Calculated properties

## Si, Os interstitial, charge 0, spin 1, about Td symmetry, nucleus: Si with 4 Si at 2.35 to 2.36 Å, 4.51 Å from the atom with the most spin, mean of 12 alike
r²SCAN on HSE06 geometries results
remark: the isotropic part lacks core polarization
isotropic hyperfine interaction with the ²⁹Si nucleus: -12.4 MHz
²⁹Si anisotropic hyperfine parameter b (with A∥ = a + 2b): -0.83 MHz